First-principles data

Crystal  System  Theory  Remark  Net s spin on the atom (in its PAW sphere) [electrons]  Net p spin on the atom (in its PAW sphere) [electrons]
a-GaZnO (Ga:Zn = 5:1)  O atom (neighbours Ga at 1.89 Å (which has 4 O), Ga at 1.94 Å (4 O), Zn at 2.01 Å (4 O); 2.6 Å from the defect) at an O vacancy holding one H (charge 0; as H on metal; the missing O was bonded to 3 Ga; nearest metals Ga at 1.6 Å, Ga at 1.7 Å, Ga at 1.9 Å, Zn at 3.2 Å and Ga at 3.3 Å)  HSE06 on r2SCAN geometries  a learned potential made the glass; this form is never the stable one in HSE06  0.022  0.080